First-principles data

| Crystal | Symmetry | System | Theory | Remark | Result |
|---|---|---|---|---|---|
| PbGeSTe | R3m | - | PET-OMat-S (machine-learned potential) | - | average volume per atom 28 Å3/atom |
| RbLaAsCl | #160 | +0.5% biaxial strain in the (0001) plane | SevenNet-0 (machine-learned potential) | - | average volume per atom 35 Å3/atom |
| WMn2Al | Fm-3m | - | PBE | - | average volume per atom 13 Å3/atom |
| EuZn<sub>2</sub>CSe | #156 | -3% biaxial strain in the (0001) plane, other dimensions held | MACE-MPA-0 (machine-learned potential) | - | energy relative to the unstrained structure 19.07 meV/atom; mean in-plane stress (negative in compression) -6.173 GPa |
| NaLi<sub>2</sub>CuMoSe<sub>4</sub> | #111 | - | HSE06 | not the ground state | largest single-site spin moment (m<sub>max</sub>) 1.506 μ_B |
| tungsten diselenide | - | two-dimensional structure | LDA | - | CBM depth below vacuum 3.7 eV |
| CdHgI4 | P-4m2 | -2.25% biaxial strain in the (001) plane, other dimensions held | PBE+D3 | without LO-TO splitting | highest-frequency Γ mode without LO–TO splitting 172 cm^-1 |
| HfTaB<sub>2</sub> | #123 | on the lattice of HfTaC2 | PBEsol | without LO-TO splitting | highest-frequency Γ mode without LO–TO splitting 723 cm^-1 |
| AlB2-type yttrium diboride | #191 | - | PBEsol | - | electronic DOS in a window of about ±0.2 eV centered on the Fermi energy 0.332 states/eV per atom; average Fermi velocity 6.012 10⁵ m/s |
| SnCdZn<sub>4</sub>O<sub>6</sub> | #8 | - | SevenNet-l3i5 (machine-learned potential) | - | wavenumber of the lowest-lying optical phonon at the Brillouin zone centre (negative if imaginary) 46.08 cm^-1 |
| monoclinic Nb<sub>6</sub>C<sub>5</sub> | #12 | +4.5% biaxial strain in the (010) plane, other dimensions held | PET-OMat-S (machine-learned potential) | - | energy relative to the unstrained structure 76.39 meV/atom; mean in-plane stress (negative in compression) 19.65 GPa |
| potassium tetrafluorocobaltate(II) | #69 | - | PBE0 | - | largest single-site spin moment (m<sub>max</sub>) 2.762 μ_B |
| NbMoSe4 | - | sheet | r2SCAN | - | electronic DOS in a window of about ±0.2 eV centered on the Fermi energy 0.515 states/eV per atom |
| Cu<sub>2</sub>ReBr<sub>6</sub> | - | two-dimensional structure | HSE06 | - | calculated energy band gap 1.9 eV |
| VNbO4 | Pmma | -1.5% uniaxial strain along [010] | PBE | - | lattice parameter a 6.127 Å; unit-cell parameter b 3.912 Å; unit cell dimension c 8.933 Å; crystal density 3.224 g/cm³; mean nearest-neighbour distance 1.885 Å; shortest V–X distance (X in the first shell) 1.785 Å |
| SnHgZnTe3 | P3m1 | - | PBE | - | crystal density 5.728 g/cm³; mean nearest-neighbour distance 2.820 Å; lattice parameter a 4.534 Å; unit cell dimension c 12.50 Å; mean distance d<sub>avg</sub> of the 4 nearest atoms from the Sn site 3.139 Å |